Computed values

Compound; Symmetry; System; Functional; Result
monoclinic LaSiP3; P21/c; at 600 kelvin; r²SCAN; "lattice thermal conductivity 2.1 W/(m K); isotopically pure lattice thermal conductivity 2.1 W/(m K); lattice thermal conductivity in 100 nm grains 1.5 W/(m K); lattice thermal diffusivity 1.2 mm²/s; isochoric heat capacity 1.80 MJ/(m³ K); heat capacity weighted anharmonic linewidth percent of frequency 2.5"
cubic LaAu3Sc4O12; Im-3; at 600 kelvin; r²SCAN; "frequency below which heat is carried in 100 nm grains (50%) 82 cm-1; frequency below which heat is carried in 100 nm grains (90%) 247 cm-1"